Within HSE06, a near-interface C dangling bond (three C–Si back bonds) in model 4 of polar-face 4H-SiC/SiO2 after H addition (0.9 Å into the 4H-SiC from interface 2, the C face, (000-1), of 4H-SiC against SiO2) (remark: one site in one model; a lower structure may be missing; this method missed its lab check) is found to have a binding energy (bound if positive) versus interstitial H at a depth of 7.2 Å in 4H-SiC, Fermi energy at the VBM of 4H-SiC of 2.79 eV, an E_bind(H) w.r.t. H_i 7.2 Å into 4H-SiC, positive if bound, EF = E_midgap of 4H-SiC of 4.36 eV and an E_bind(H) w.r.t. H_i 7.2 Å into 4H-SiC, positive if bound, EF at CBM(4H-SiC) of 1.83 eV.